Simulation summary

Task: estimate the DFT (LDA) result for an α-In2Se3-type In2Se2Te monolayer ordered Se-In-Te-In-Se upward (in a form with sixfold metals and the middle anion centred (AbCaB), on its own relaxed lattice) (remark: not checked against measurements; rough, as the gap is nearly or fully closed; the gap closes away from the polar form, so it's sensitive to the k-mesh).
Answer: energy measured from that of the polar configuration -108.26 meV per 5-atom cell

Q: What does DFT-r2SCAN give for a 2D In2Te3 monolayer of the α-In2Se3 structure type (in a form that is polar, but stacked as AbBaC, on its own relaxed lattice) (remark: not checked against measurements)?
A: The energy measured from that of the polar configuration is 9.51 meV per 5-atom cell.